First-principles data

At the transition-state theory with Eckart tunneling on ωB97M-V//ωB97X-D3(BJ) level, the gas-phase protolysis MoO2Cl2 + HCOOH → MoO2(HCOO)Cl + HCl (remark: this method missed its lab check on rates) shows a log10(k_∞/k_coll) at 100 °C of -9.1, a log10(k_∞/k_coll) at 200 °C of -8.4, a log10(k_∞/k_coll) at 300 °C of -7.8 and a log10(k_∞/k_coll) at 400 °C of -7.4.

At the transition-state theory on ωB97M-V//r²SCAN+rVV10 level, the reaction O-H* + Ru(EtCp)2 → O-Ru(EtCp)* + EtCpH (Ru(EtCp)2 = bis(ethylcyclopentadienyl)ruthenium) at a full inhibitor layer of acetic acid (bound by AcOH + OH* → C2H3O2* + H2O; 3.9 per nm²), less one molecule per cell, on amorphous Ta2O5 surface bearing 4.7 OH groups per nm² (1.27 nm² slab cell, gas phase at 10 Pa) (remark: not checked against measurements; no saddle was found; one patch of a glass that a learned potential made; the products lie above the transition state; the slab has a lower form; with estimated vibrations) shows a lg of the reactive collision probability at the surface at 250 °C of -13.0.

According to transition-state theory with Eckart tunneling on ωB97M-V//ωB97X-D3(BJ), the gas-phase abstraction SnCl4 + H → SnCl3 + HCl has a log10(k_∞/k_coll) at 100 °C of -5.9, a log10(k_∞/k_coll) at 200 °C of -5.0, a log10(k_∞/k_coll) at 300 °C of -4.4 and a log10(k_∞/k_coll) at 400 °C of -4.0.

According to transition-state theory on optB88-vdW//r²SCAN+rVV10, the reaction [C2H5O]* + MoCl5 → Cl* + [C2H5O]MoCl4 at a full inhibitor layer of ethanol (bound by EtOH + OH* → C2H5O* + H2O; 5.6 per nm²) on Cu2O(100) with 5.6 bridging OH per nm² (a model of copper's native oxide) (1.43 nm² cell, gas at 10 Pa) (remark: not checked against measurements; from a constrained structure, not a true saddle; with estimated vibrations) has a lg of the reactive collision probability at the surface at 400 °C of -4.3.

At the transition-state theory on rev-vdW-DF2//r²SCAN+rVV10 level, the reaction MoCl5 → MoCl4* + Cl* at a full inhibitor layer of trimethoxy(phenyl)silane (bound by SiPh(OMe)3 → SiC9H13O3* + ½ H2; 1.3 per nm²) on clean molybdenum (110) surface (1.54 nm² slab cell, gas phase at 10 Pa) (remark: not checked against measurements; an upper limit; with estimated vibrations) shows a lg of the reactive collision probability at the surface at 400 °C of 0.0.

According to transition-state theory on optB88-vdW//r²SCAN+rVV10, the reaction [C2H3O2]* + Mo(C6H6)2 → [C2H3O2]Mo(C6H6)* + C6H6 at a full inhibitor layer of acetic acid (bound by AcOH → C2H3O2* + ½ H2; 7.4 per nm²), less one molecule per cell, on clean tungsten (110) surface (1.48 nm² slab cell, gas phase at 10 Pa) (remark: not checked against measurements; a lower path may exist; a structure isn't fully relaxed; from a constrained structure, not a true saddle; the top may be a constrained point on the way into the layer; the true top may be higher; with estimated vibrations) has a lg of the reactive collision probability at the surface at 250 °C of -28.3.

According to transition-state theory on HSE06-D3(BJ)//r²SCAN+rVV10, the reaction N-H* + MoO2Cl2 → N-MoO2Cl* + HCl on AlN(0001), with NH2 on three in four of the top Al atoms and NH3 on the rest (1.00 nm² cell, gas at 10 Pa) (remark: r2SCAN+rVV10 missed its lab check on sticking probabilities; a higher saddle may lie on the way; a lower path may exist; other bonds change too; the polar slab has an unscreened field; the saddle may be that of another motion) has a lg of the reactive collision probability at the surface at 250 °C of -3.8.

According to transition-state theory with Eckart tunneling on ωB97M-V//ωB97X-D3(BJ), the gas-phase formation of CH3N(CH3)SiH2SiH3 and H2 from SiH3N(CH3)2 and SiH4 by silylation (remark: not checked against measurements) has a log10(k_∞/k_coll) at 100 °C of -37.0, a log10(k_∞/k_coll) at 200 °C of -30.2, a log10(k_∞/k_coll) at 300 °C of -25.7 and a log10(k_∞/k_coll) at 400 °C of -22.6.